Simulation summary

Task: estimate the LAK on r²SCAN geometries result for an O atom (bonded to 1 In, 1 Ga and 1 Zn at 1.85 to 2.12 Å) in non-crystalline InGaZnO$_{4}$ (quenched, defect-free, sample ID 7) (remark: such values missed their lab check; a learned potential made the glass).
Answer: ¹⁷O C_Q 4.74 MHz